Calculated properties

Calculations on the (100) face of Ti2Cu [I4/mmm] (5.8 Å thin film) with vdW-DF-C09 (remark: doubtful: it includes the strain energy of another functional's geometry) yield a surface energy of 2.65 J/m2.
Calculations on the (100) face of tetratantalum hafnium pentacarbide [C2/m] (9.1 Å thin film) with PET-MAD-S 1.6 (machine-learned potential) yield a surface energy of 3.76 J/m2.